Calculated properties

compound; symmetry; case; functional; remark; result
ordered In0.875Ga0.125Se; R3m, #160; 2D form, 1 layer thick; rMS-RPBEl; doubtful: it includes the strain energy of another functional's geometry; ΔH_f -0.49 eV/atom
SrCuPtGe2; I-4m2, #119; (1 0 0)-oriented surface, 6.4 Å thick film; HISS; doubtful: it includes the strain energy of another functional's geometry; surface formation energy 0.97 J/m^2